Simulation summary

r2SCAN gives cubic Be13Sb (Fm-3c, #226) a K_0 of 102 GPa. DD-r2SCANH with spin-orbit coupling gives orthorhombic lanthanum tantalate (Cmc21, #36) a difference between the lowest direct and fundamental band gaps (E_dir − E_g) in DD-r2SCANH of 0.07 eV. r2SCAN gives rhombohedral YPuN2 (R-3m, #166) a mean atomic volume of 14.9 Å3/atom. r2SCAN predicts that a monoclinic Cu2ZnGeO4(010) slab (P2/c, #13) has a surface energy per unit area of 0.87 J m-2. r2SCAN gives cubic Ge2ClF3 (P213, #198) a mean atomic volume of 17.9 Å3/atom. r2SCAN predicts that tetragonal LaRh2Si2 (I4/mmm, #139) has a mean atomic volume of 17.6 Å3/atom. r2SCAN predicts that the (101) surface of CsLi4BaSrLaAl12N16 (I-4) (remark: may be polar) has a surface energy per unit area of 1.54 J m-2. r2SCAN+rVV10 gives Cd4Te2SeS (Pc) a mean atomic volume of 30.4 Å3/atom. r2SCAN predicts that ZrFe3 (R-3m) has a mean atomic volume of 14.2 Å3/atom. HSE06+D3 gives rhombohedral RhPd4In4Ga (R3m, #160) a magnetization M of 0.00 μB/atom. r2SCAN gives rhombohedral SrLa7GaAl7O24 (R3, #146) a calculated electronic band gap of 0.00 eV. r2SCAN gives trigonal AgScTi2Te6 (P-31m, #162) a mean atomic volume of 27.9 Å3/atom. r2SCAN gives orthorhombic Ba3PdGe2 (Cmcm, #63) a K_0 of 32 GPa. r2SCAN+rVV10 predicts that a cubic ordered Cd0.25Zn0.75Te(110) slab (P-43m, #215) has a surface energy per unit area of 0.41 J m-2. PBEsol gives Ba2NdAg2 (P4/mbm) (remark: 4f moments left out) a magnetization M of 0.00 μB/atom. r2SCAN+rVV10 predicts that MgTe (R-3) has a formation energy of -0.93 eV/atom. As measured, MgTe (phase not stated) has a formation enthalpy of -50 kcal/mol (298 K).